MnLi2TeSe (space group I212121) by DFT (r2SCAN) -> formation energy per atom -1.05 eV atom⁻¹
Ti2Ca2O5Cl2 (space group I4/mmm) by optB86b-vdW -> formation energy per atom -3.14 eV atom⁻¹
chalcopyrite CuAlS2 (space group I-42d) by r2SCAN+rVV10 -> formation energy per atom -0.98 eV atom⁻¹
FeSc6Te2 (space group P-62m) by DFT (r2SCAN) -> formation energy per atom -0.65 eV atom⁻¹